First-principles data

VZrPbSrO6 [F-43m] by r²SCAN -> formation energy -2.9 eV per atom
Al2PdFe [P4/mmm], on the lattice of FeNiAl2 by HSE -> electronic density of states near the Fermi level (within about 0.2 eV) 0.156 states/eV per atom, ⟨vF⟩ 8.441 10⁵ m/s
AuAgCs2Se2 [P-6m2], on the lattice of Cs2AgAuTe2 by HSE -> calculated band gap 0.0 eV
Ag3Pt6Ir [P3m1] by AM05 (remark: doubtful: it includes the strain energy of another functional's geometry) -> formation energy 0.1 eV per atom
Pt4FePd3 [P4/mmm] by PBEsol+SOC -> calculated band gap 0.0 eV
FeRb2F5 [P4/mmm], +3% uniaxial strain along [001], other dimensions held by PET-OMat-S (machine-learned potential) -> total energy per atom referenced to zero strain 4.465 meV per atom, uniaxial tensile stress (negative in compression) 2.257 GPa
Ta2NbMo3 [I4/mmm], -2.25% biaxial strain in the (001) plane, other dimensions held by r²SCAN -> average nearest-neighbor distance 2.744 Å, shortest Nb–neighbor distance in the first coordination shell 2.744 Å, maximum first-shell Nb–neighbour separation r_max 2.747 Å
Bi2CuS3F [P2_1/m] by PBEsol+U -> calculated band gap 0.1 eV